Relaxed structures from a DFT study of a neutral S atom on Si's site in clean Si(001)-2×1, strained by +3.0% in its plane

They can include metastable forms and reference structures, such as a clean host or a free molecule. Learned potentials proposed many of the starting structures, and made any amorphous part.

A slab (H32SSi223), relaxed in r2SCAN+rVV10 with the first 64 atoms held:
256
Lattice="15.836 0 0 0 15.836 0 0 0 30" pbc="T T F"
H 1.154 1.98 6
H 2.805 1.98 6
H 5.113 1.98 6
H 6.764 1.98 6
H 9.072 1.98 6
H 10.723 1.98 6
H 13.031 1.98 6
H 14.682 1.98 6
H 1.154 5.939 6
H 2.805 5.939 6
H 5.113 5.939 6
H 6.764 5.939 6
H 9.072 5.939 6
H 10.723 5.939 6
H 13.031 5.939 6
H 14.682 5.939 6
H 1.154 9.898 6
H 2.805 9.898 6
H 5.113 9.898 6
H 6.764 9.898 6
H 9.072 9.898 6
H 10.723 9.898 6
H 13.031 9.898 6
H 14.682 9.898 6
H 1.154 13.857 6
H 2.805 13.857 6
H 5.113 13.857 6
H 6.764 13.857 6
H 9.072 13.857 6
H 10.723 13.857 6
H 13.031 13.857 6
H 14.682 13.857 6
Si 0 1.98 6.942
Si 3.959 1.98 6.942
Si 7.918 1.98 6.942
Si 11.877 1.98 6.942
Si 0 5.939 6.942
Si 3.959 5.939 6.942
Si 7.918 5.939 6.942
Si 11.877 5.939 6.942
Si 0 9.898 6.942
Si 3.959 9.898 6.942
Si 7.918 9.898 6.942
Si 11.877 9.898 6.942
Si 0 13.857 6.942
Si 3.959 13.857 6.942
Si 7.918 13.857 6.942
Si 11.877 13.857 6.942
Si 0 0 8.273
Si 3.959 0 8.273
Si 7.918 0 8.273
Si 11.877 0 8.273
Si 0 3.959 8.273
Si 3.959 3.959 8.273
Si 7.918 3.959 8.273
Si 11.877 3.959 8.273
Si 0 7.918 8.273
Si 3.959 7.918 8.273
Si 7.918 7.918 8.273
Si 11.877 7.918 8.273
Si 0 11.877 8.273
Si 3.959 11.877 8.273
Si 7.918 11.877 8.273
Si 11.877 11.877 8.273
Si 1.98 -0.001 9.596
Si 5.938 -0.001 9.604
Si 9.897 -0.001 9.597
Si 1.979 3.958 9.597
Si 5.938 3.958 9.604
Si 9.897 3.958 9.597
Si 13.857 3.958 9.605
Si 1.98 7.919 9.596
Si 5.938 7.919 9.604
Si 9.897 7.919 9.597
Si 13.857 7.919 9.605
Si 1.98 11.877 9.596
Si 5.938 11.878 9.604
Si 9.897 11.878 9.597
Si 13.857 11.878 9.605
Si 13.857 15.834 9.605
Si 1.979 1.979 10.921
Si 5.938 1.978 10.935
Si 9.898 1.978 10.921
Si 13.857 1.978 10.936
Si 1.979 5.939 10.92
Si 5.938 5.939 10.934
Si 9.898 5.938 10.921
Si 13.857 5.939 10.935
Si 1.979 9.899 10.921
Si 5.937 9.899 10.935
Si 9.897 9.899 10.922
Si 13.857 9.899 10.935
Si 1.981 13.856 10.921
Si 5.937 13.856 10.937
Si 9.896 13.857 10.923
Si 13.859 13.856 10.94
Si 0.01 1.977 12.256
Si 3.95 1.978 12.256
Si 7.926 1.976 12.255
Si 11.869 1.976 12.256
Si 0.01 5.939 12.256
Si 3.95 5.938 12.255
Si 7.926 5.938 12.255
Si 11.869 5.939 12.255
Si 0.009 9.899 12.256
Si 3.95 9.9 12.256
Si 7.925 9.899 12.256
Si 11.869 9.901 12.256
Si 0.015 13.857 12.261
Si 3.95 13.856 12.259
Si 7.924 13.857 12.259
Si 11.867 13.856 12.258
Si 0.015 0.001 13.591
Si 3.943 0 13.587
Si 7.924 -0.001 13.589
Si 11.864 -0.001 13.587
Si 0.015 3.957 13.581
Si 3.948 3.958 13.582
Si 7.933 3.957 13.58
Si 11.871 3.957 13.58
Si 0.009 7.92 13.583
Si 3.942 7.92 13.581
Si 7.926 7.919 13.582
Si 11.865 7.921 13.58
Si 0.018 11.876 13.589
Si 3.948 11.877 13.589
Si 7.929 11.877 13.587
Si 11.866 11.878 13.588
Si 1.982 3.957 14.938
Si 5.942 3.955 14.88
Si 9.902 3.955 14.932
Si 13.862 3.956 14.882
Si 1.976 7.92 14.938
Si 5.932 7.921 14.88
Si 9.896 7.922 14.932
Si 13.854 7.922 14.883
Si 5.939 11.879 14.892
Si 9.895 11.879 14.943
Si 13.861 11.882 14.885
Si 5.93 15.834 14.891
Si 9.892 15.832 14.941
Si 13.857 15.831 14.887
Si 1.982 0.003 14.952
Si 1.986 11.875 14.951
Si 5.935 1.981 16.205
Si 13.864 1.975 16.197
Si 5.938 5.938 16.188
Si 13.858 5.939 16.192
Si 5.934 9.894 16.206
Si 13.857 9.904 16.196
Si 5.933 13.857 16.211
Si 13.856 13.855 16.21
Si 1.984 1.989 16.294
Si 9.903 1.978 16.275
Si 1.969 5.938 16.271
Si 9.909 5.939 16.262
Si 1.979 9.89 16.291
Si 9.897 9.896 16.279
Si 1.976 13.857 16.291
Si 9.893 13.855 16.288
Si 3.996 5.935 17.548
Si 7.884 5.941 17.537
Si 4.011 1.986 17.592
Si 7.876 1.962 17.559
Si 11.928 1.969 17.558
Si 15.796 1.978 17.575
Si 11.923 5.937 17.558
Si 15.789 5.94 17.566
Si 4.007 9.897 17.587
Si 7.87 9.905 17.569
Si 11.921 9.908 17.561
Si 15.788 9.905 17.57
Si 3.996 13.856 17.579
Si 7.869 13.857 17.579
Si 11.916 13.853 17.574
Si 15.791 13.857 17.583
Si 4.02 0.001 18.91
Si 7.882 0.001 18.91
Si 15.795 0.003 18.908
Si 11.94 3.949 18.87
Si 3.985 3.993 18.914
Si 7.892 3.966 18.855
Si 15.764 3.962 18.896
Si 4.005 7.884 18.9
Si 7.914 7.906 18.877
Si 11.959 7.925 18.874
Si 15.779 7.923 18.884
Si 3.981 11.877 18.911
Si 7.838 11.875 18.908
Si 11.906 11.876 18.903
Si 15.759 11.876 18.913
Si 11.946 15.834 18.898
Si 1.994 0.002 20.121
Si 9.908 3.934 20.064
Si 1.945 3.952 20.126
Si 1.971 7.924 20.094
Si 9.944 7.939 20.09
Si 1.95 11.878 20.13
Si 9.866 11.881 20.112
Si 9.923 15.831 20.113
Si 5.953 0.012 20.347
Si 5.968 3.937 20.286
Si 13.834 3.963 20.348
Si 5.982 7.936 20.294
Si 13.868 7.916 20.345
Si 5.9 11.863 20.35
Si 13.871 0.002 20.352
Si 13.822 11.876 20.358
Si 9.962 5.925 21.292
Si 1.955 1.974 21.405
Si 9.888 1.979 21.38
Si 1.868 5.953 21.356
Si 1.973 9.889 21.39
Si 9.887 9.904 21.397
Si 1.975 13.859 21.412
Si 9.888 13.856 21.403
S 6.083 5.921 21.625
Si 13.837 1.988 21.725
Si 13.827 5.943 21.725
Si 13.834 9.886 21.727
Si 5.931 13.858 21.735
Si 13.842 13.859 21.725
Si 5.932 2.004 21.75
Si 5.909 9.87 21.76
Si 8.17 5.806 22.804
Si 3.801 1.923 22.91
Si 11.722 1.906 22.909
Si 0.103 2.072 22.921
Si 8.049 2.08 22.899
Si 0.075 5.843 22.928
Si 11.723 6.023 22.896
Si 3.784 9.789 22.928
Si 11.723 9.795 22.924
Si 0.125 9.954 22.882
Si 8.027 10.006 22.905
Si 0.11 13.776 22.909
Si 8.036 13.763 22.915
Si 11.738 13.945 22.917
Si 3.829 13.969 22.92
Si 3.457 6.154 23.074
Si 8.888 7.931 23.544
Si 0.994 0.01 23.602
Si 8.901 0.003 23.603
Si 2.862 3.958 23.648
Si 10.808 3.973 23.586
Si 2.965 11.888 23.589
Si 10.856 11.872 23.606
Si 0.987 7.887 23.673
Si 11.122 0.01 24.24
Si 0.742 11.858 24.18
Si 3.219 0.026 24.256
Si 0.64 3.948 24.304
Si 8.554 3.965 24.294
Si 11.098 7.894 24.261
Si 8.629 11.878 24.272
Si 3.21 8.023 24.489

A slab (H32SSi223), relaxed in r2SCAN+rVV10 with the first 64 atoms held:
256
Lattice="15.836 0 0 0 15.836 0 0 0 30" pbc="T T F"
H 1.154 1.98 6
H 2.805 1.98 6
H 5.113 1.98 6
H 6.764 1.98 6
H 9.072 1.98 6
H 10.723 1.98 6
H 13.031 1.98 6
H 14.682 1.98 6
H 1.154 5.939 6
H 2.805 5.939 6
H 5.113 5.939 6
H 6.764 5.939 6
H 9.072 5.939 6
H 10.723 5.939 6
H 13.031 5.939 6
H 14.682 5.939 6
H 1.154 9.898 6
H 2.805 9.898 6
H 5.113 9.898 6
H 6.764 9.898 6
H 9.072 9.898 6
H 10.723 9.898 6
H 13.031 9.898 6
H 14.682 9.898 6
H 1.154 13.857 6
H 2.805 13.857 6
H 5.113 13.857 6
H 6.764 13.857 6
H 9.072 13.857 6
H 10.723 13.857 6
H 13.031 13.857 6
H 14.682 13.857 6
Si 0 1.98 6.942
Si 3.959 1.98 6.942
Si 7.918 1.98 6.942
Si 11.877 1.98 6.942
Si 0 5.939 6.942
Si 3.959 5.939 6.942
Si 7.918 5.939 6.942
Si 11.877 5.939 6.942
Si 0 9.898 6.942
Si 3.959 9.898 6.942
Si 7.918 9.898 6.942
Si 11.877 9.898 6.942
Si 0 13.857 6.942
Si 3.959 13.857 6.942
Si 7.918 13.857 6.942
Si 11.877 13.857 6.942
Si 0 0 8.273
Si 3.959 0 8.273
Si 7.918 0 8.273
Si 11.877 0 8.273
Si 0 3.959 8.273
Si 3.959 3.959 8.273
Si 7.918 3.959 8.273
Si 11.877 3.959 8.273
Si 0 7.918 8.273
Si 3.959 7.918 8.273
Si 7.918 7.918 8.273
Si 11.877 7.918 8.273
Si 0 11.877 8.273
Si 3.959 11.877 8.273
Si 7.918 11.877 8.273
Si 11.877 11.877 8.273
Si 1.98 0 9.596
Si 5.938 -0.001 9.604
Si 9.897 -0.001 9.597
Si 1.979 3.958 9.597
Si 5.938 3.958 9.604
Si 9.897 3.958 9.597
Si 13.857 3.958 9.605
Si 1.98 7.919 9.596
Si 5.938 7.919 9.604
Si 9.897 7.919 9.597
Si 13.857 7.919 9.605
Si 1.98 11.877 9.596
Si 5.938 11.878 9.604
Si 9.897 11.878 9.597
Si 13.858 11.878 9.605
Si 13.857 15.834 9.605
Si 1.979 1.979 10.921
Si 5.937 1.978 10.935
Si 9.897 1.978 10.922
Si 13.857 1.977 10.936
Si 1.979 5.939 10.92
Si 5.937 5.939 10.934
Si 9.897 5.939 10.921
Si 13.857 5.939 10.935
Si 1.979 9.899 10.92
Si 5.937 9.899 10.935
Si 9.897 9.899 10.922
Si 13.857 9.9 10.935
Si 1.981 13.856 10.921
Si 5.937 13.856 10.937
Si 9.896 13.857 10.924
Si 13.86 13.856 10.94
Si 0.01 1.977 12.257
Si 3.95 1.978 12.256
Si 7.924 1.976 12.255
Si 11.869 1.976 12.256
Si 0.01 5.939 12.256
Si 3.95 5.939 12.255
Si 7.925 5.938 12.255
Si 11.869 5.939 12.255
Si 0.01 9.899 12.256
Si 3.949 9.9 12.256
Si 7.924 9.9 12.255
Si 11.869 9.902 12.255
Si 0.016 13.856 12.261
Si 3.949 13.856 12.259
Si 7.922 13.856 12.259
Si 11.87 13.856 12.257
Si 0.016 0 13.591
Si 3.943 0 13.588
Si 7.923 0 13.589
Si 0.015 3.957 13.581
Si 3.948 3.959 13.583
Si 7.93 3.957 13.58
Si 11.87 3.957 13.579
Si 0.01 7.92 13.583
Si 3.942 7.92 13.581
Si 7.926 7.919 13.581
Si 11.865 7.922 13.579
Si 0.02 11.875 13.59
Si 3.948 11.877 13.589
Si 7.926 11.876 13.588
Si 11.867 11.879 13.587
Si 11.866 15.833 13.587
Si 5.929 -0.001 14.892
Si 1.982 3.958 14.939
Si 5.94 3.956 14.882
Si 9.901 3.955 14.928
Si 13.862 3.957 14.881
Si 1.976 7.92 14.939
Si 5.932 7.921 14.881
Si 9.896 7.924 14.931
Si 13.854 7.923 14.883
Si 5.936 11.878 14.894
Si 9.895 11.88 14.94
Si 13.863 11.882 14.885
Si 9.893 15.829 14.938
Si 13.859 15.831 14.888
Si 1.983 0.004 14.954
Si 1.987 11.873 14.953
Si 5.933 1.982 16.208
Si 13.866 1.977 16.197
Si 5.938 5.939 16.19
Si 13.856 5.939 16.191
Si 5.933 9.893 16.208
Si 13.86 9.905 16.198
Si 5.932 13.857 16.213
Si 13.856 13.854 16.211
Si 1.985 1.99 16.296
Si 9.905 1.976 16.267
Si 1.97 5.939 16.273
Si 9.908 5.939 16.258
Si 1.983 9.888 16.296
Si 9.899 9.9 16.276
Si 1.977 13.856 16.291
Si 9.887 13.855 16.288
Si 7.887 5.942 17.537
Si 4.008 1.989 17.598
Si 7.882 1.96 17.552
Si 11.927 1.97 17.553
Si 15.797 1.984 17.578
Si 3.996 5.937 17.551
Si 11.92 5.937 17.556
Si 15.788 5.941 17.564
Si 4.008 9.888 17.596
Si 7.873 9.91 17.564
Si 11.921 9.908 17.559
Si 15.791 9.902 17.574
Si 3.994 13.856 17.582
Si 7.864 13.856 17.585
Si 11.911 13.853 17.57
Si 15.793 13.856 17.583
Si 7.905 3.958 18.844
Si 4.015 0.001 18.913
Si 7.878 0.004 18.911
Si 15.791 0.004 18.906
Si 11.94 3.949 18.868
Si 3.992 3.999 18.923
Si 15.764 3.969 18.9
Si 4.013 7.877 18.918
Si 7.922 7.914 18.868
Si 11.955 7.925 18.869
Si 15.783 7.918 18.89
Si 3.985 11.874 18.913
Si 7.835 11.873 18.914
Si 11.899 11.877 18.901
Si 15.766 11.874 18.914
Si 11.934 15.834 18.889
Si 1.987 0.009 20.125
Si 9.913 3.931 20.068
Si 1.945 3.978 20.131
Si 1.973 7.906 20.111
Si 9.944 7.943 20.089
Si 1.957 11.867 20.134
Si 9.863 11.881 20.119
Si 9.917 15.833 20.115
Si 5.946 0.02 20.349
Si 13.857 0.006 20.336
Si 5.992 3.94 20.272
Si 13.832 3.965 20.348
Si 6.006 7.929 20.295
Si 13.861 7.91 20.336
Si 13.821 11.875 20.345
Si 5.895 11.854 20.36
Si 9.976 5.929 21.286
Si 1.942 1.991 21.399
Si 9.886 1.978 21.388
Si 1.844 5.951 21.41
Si 1.982 9.881 21.401
Si 9.879 9.903 21.405
Si 1.98 13.855 21.418
Si 9.882 13.859 21.405
S 6.16 5.914 21.578
Si 5.93 2.017 21.748
Si 13.815 1.983 21.715
Si 13.808 5.944 21.733
Si 13.808 9.885 21.707
Si 5.941 13.864 21.734
Si 13.812 13.862 21.708
Si 5.908 9.855 21.772
Si 8.181 5.824 22.772
Si 11.715 1.894 22.922
Si 3.787 1.981 22.907
Si 0.076 2.08 22.906
Si 8.043 2.075 22.9
Si 0.043 5.84 22.95
Si 11.713 6.02 22.897
Si 11.715 9.799 22.927
Si 0.094 9.881 22.856
Si 8.021 10.014 22.918
Si 0.081 13.822 22.885
Si 8.038 13.769 22.924
Si 11.724 13.948 22.923
Si 3.838 13.968 22.918
Si 3.778 9.772 22.955
Si 3.406 6.194 23.169
Si 8.881 7.939 23.524
Si 0.985 0.035 23.603
Si 8.902 0.005 23.6
Si 10.811 3.964 23.566
Si 10.854 11.875 23.599
Si 2.813 4.004 23.707
Si 3.088 11.886 23.7
Si 0.964 7.866 23.779
Si 0.813 11.849 23.941
Si 3.207 0.051 24.188
Si 11.127 0.005 24.276
Si 0.588 3.935 24.301
Si 8.556 3.979 24.263
Si 11.088 7.892 24.26
Si 8.625 11.885 24.291
Si 3.179 8.047 24.576

A slab (H32SSi223), relaxed in r2SCAN+rVV10 with the first 64 atoms held:
256
Lattice="15.836 0 0 0 15.836 0 0 0 30" pbc="T T F"
H 1.154 1.98 6
H 2.805 1.98 6
H 5.113 1.98 6
H 6.764 1.98 6
H 9.072 1.98 6
H 10.723 1.98 6
H 13.031 1.98 6
H 14.682 1.98 6
H 1.154 5.939 6
H 2.805 5.939 6
H 5.113 5.939 6
H 6.764 5.939 6
H 9.072 5.939 6
H 10.723 5.939 6
H 13.031 5.939 6
H 14.682 5.939 6
H 1.154 9.898 6
H 2.805 9.898 6
H 5.113 9.898 6
H 6.764 9.898 6
H 9.072 9.898 6
H 10.723 9.898 6
H 13.031 9.898 6
H 14.682 9.898 6
H 1.154 13.857 6
H 2.805 13.857 6
H 5.113 13.857 6
H 6.764 13.857 6
H 9.072 13.857 6
H 10.723 13.857 6
H 13.031 13.857 6
H 14.682 13.857 6
Si 0 1.98 6.942
Si 3.959 1.98 6.942
Si 7.918 1.98 6.942
Si 11.877 1.98 6.942
Si 0 5.939 6.942
Si 3.959 5.939 6.942
Si 7.918 5.939 6.942
Si 11.877 5.939 6.942
Si 0 9.898 6.942
Si 3.959 9.898 6.942
Si 7.918 9.898 6.942
Si 11.877 9.898 6.942
Si 0 13.857 6.942
Si 3.959 13.857 6.942
Si 7.918 13.857 6.942
Si 11.877 13.857 6.942
Si 0 0 8.273
Si 3.959 0 8.273
Si 7.918 0 8.273
Si 11.877 0 8.273
Si 0 3.959 8.273
Si 3.959 3.959 8.273
Si 7.918 3.959 8.273
Si 11.877 3.959 8.273
Si 0 7.918 8.273
Si 3.959 7.918 8.273
Si 7.918 7.918 8.273
Si 11.877 7.918 8.273
Si 0 11.877 8.273
Si 3.959 11.877 8.273
Si 7.918 11.877 8.273
Si 11.877 11.877 8.273
Si 1.98 0 9.596
Si 5.938 -0.001 9.604
Si 9.897 -0.001 9.597
Si 13.857 -0.001 9.605
Si 1.98 3.959 9.596
Si 5.938 3.958 9.604
Si 9.898 3.958 9.597
Si 13.857 3.958 9.605
Si 1.979 7.918 9.597
Si 5.938 7.919 9.604
Si 9.897 7.919 9.597
Si 13.857 7.919 9.605
Si 1.98 11.877 9.596
Si 5.938 11.878 9.604
Si 9.897 11.878 9.597
Si 13.857 11.878 9.605
Si 1.979 1.979 10.921
Si 5.937 1.979 10.935
Si 9.897 1.978 10.922
Si 13.857 1.978 10.936
Si 1.979 5.938 10.92
Si 5.938 5.939 10.934
Si 9.898 5.938 10.921
Si 13.857 5.938 10.935
Si 1.979 9.898 10.921
Si 5.938 9.898 10.935
Si 9.898 9.899 10.922
Si 13.857 9.899 10.936
Si 1.981 13.857 10.921
Si 5.937 13.856 10.936
Si 9.896 13.856 10.923
Si 13.859 13.857 10.94
Si 0.01 1.978 12.256
Si 3.949 1.977 12.256
Si 7.925 1.977 12.256
Si 11.869 1.977 12.256
Si 0.009 5.938 12.256
Si 3.95 5.939 12.255
Si 7.925 5.938 12.254
Si 11.869 5.939 12.255
Si 0.01 9.9 12.257
Si 3.95 9.899 12.256
Si 7.925 9.9 12.256
Si 11.869 9.9 12.256
Si 0.015 13.856 12.261
Si 3.95 13.857 12.258
Si 7.924 13.856 12.258
Si 11.868 13.857 12.258
Si 0.018 0.001 13.589
Si 3.948 0 13.589
Si 7.928 -0.001 13.586
Si 11.866 -0.001 13.587
Si 0.009 3.957 13.583
Si 3.942 3.958 13.581
Si 7.926 3.958 13.582
Si 11.865 3.957 13.58
Si 0.015 7.919 13.582
Si 3.948 7.919 13.583
Si 7.932 7.919 13.58
Si 11.871 7.92 13.581
Si 0.015 11.876 13.59
Si 3.943 11.878 13.587
Si 7.924 11.877 13.588
Si 11.864 11.879 13.587
Si 1.976 3.957 14.939
Si 5.932 3.956 14.88
Si 9.895 3.955 14.932
Si 13.854 3.955 14.884
Si 1.982 7.92 14.939
Si 5.942 7.921 14.881
Si 9.902 7.921 14.932
Si 13.862 7.921 14.883
Si 5.93 11.879 14.89
Si 9.892 11.882 14.941
Si 13.857 11.882 14.887
Si 5.938 15.834 14.891
Si 9.895 15.833 14.941
Si 13.862 15.831 14.884
Si 1.986 0.001 14.951
Si 1.982 11.875 14.951
Si 5.934 1.982 16.204
Si 13.856 1.972 16.195
Si 5.938 5.938 16.19
Si 13.858 5.939 16.194
Si 5.936 9.896 16.204
Si 13.866 9.902 16.197
Si 5.932 13.856 16.212
Si 13.857 13.858 16.21
Si 1.98 1.987 16.292
Si 9.898 1.979 16.278
Si 1.969 5.938 16.273
Si 9.909 5.938 16.263
Si 1.984 9.889 16.294
Si 9.903 9.898 16.275
Si 1.975 13.856 16.29
Si 9.892 13.858 16.287
Si 3.997 5.941 17.549
Si 7.884 5.935 17.539
Si 4.008 1.98 17.587
Si 7.87 1.969 17.565
Si 11.92 1.967 17.56
Si 15.787 1.972 17.569
Si 11.922 5.939 17.559
Si 15.79 5.938 17.568
Si 4.011 9.893 17.59
Si 7.876 9.914 17.559
Si 11.927 9.908 17.557
Si 15.796 9.901 17.576
Si 3.994 13.856 17.578
Si 7.869 13.856 17.577
Si 11.915 13.861 17.573
Si 15.791 13.855 17.583
Si 3.979 -0.001 18.91
Si 7.837 0.001 18.906
Si 11.903 0.001 18.905
Si 15.758 0.001 18.912
Si 11.96 3.949 18.873
Si 4.01 3.992 18.903
Si 7.918 3.966 18.873
Si 15.78 3.953 18.883
Si 3.983 7.886 18.912
Si 7.89 7.913 18.857
Si 11.938 7.928 18.87
Si 15.764 7.917 18.897
Si 4.019 11.876 18.91
Si 7.882 11.877 18.909
Si 11.945 11.88 18.894
Si 15.796 11.875 18.911
Si 1.973 3.947 20.094
Si 9.945 3.935 20.089
Si 1.947 7.929 20.128
Si 9.907 7.949 20.067
Si 1.995 11.875 20.125
Si 9.923 11.885 20.111
Si 1.947 15.833 20.13
Si 9.863 15.833 20.113
Si 5.897 0.012 20.347
Si 5.993 3.933 20.295
Si 13.869 3.956 20.343
Si 5.964 7.948 20.284
Si 13.832 7.917 20.346
Si 5.953 11.867 20.344
Si 13.868 11.875 20.349
Si 13.821 0.001 20.358
Si 1.863 5.922 21.344
Si 9.956 5.952 21.286
Si 1.971 1.986 21.393
Si 9.884 1.973 21.401
Si 1.957 9.904 21.412
Si 9.889 9.904 21.381
Si 1.975 13.855 21.415
Si 9.886 13.858 21.403
S 6.09 5.948 21.615
Si 13.832 1.989 21.729
Si 13.823 5.932 21.718
Si 5.93 9.877 21.747
Si 13.832 9.892 21.722
Si 5.93 13.855 21.733
Si 13.839 13.853 21.725
Si 5.914 1.999 21.755
Si 8.158 6.049 22.793
Si 0.121 1.907 22.888
Si 8.022 1.856 22.911
Si 3.788 2.078 22.921
Si 11.723 2.077 22.926
Si 11.716 5.855 22.892
Si 0.074 6.023 22.923
Si 0.097 9.813 22.916
Si 8.044 9.804 22.892
Si 3.805 9.969 22.918
Si 11.72 9.983 22.915
Si 3.831 13.746 22.922
Si 11.735 13.769 22.918
Si 0.108 13.933 22.908
Si 8.034 13.948 22.916
Si 3.394 5.736 23.112
Si 8.875 3.931 23.539
Si 10.853 0.002 23.607
Si 0.986 3.978 23.649
Si 10.804 7.91 23.561
Si 0.994 11.869 23.6
Si 8.902 11.875 23.6
Si 2.967 15.821 23.586
Si 2.863 7.944 23.661
Si 0.741 0.008 24.188
Si 11.085 3.984 24.252
Si 0.637 7.928 24.29
Si 8.553 7.904 24.263
Si 3.22 11.861 24.27
Si 11.123 11.874 24.256
Si 8.626 15.825 24.285
Si 3.207 3.843 24.49
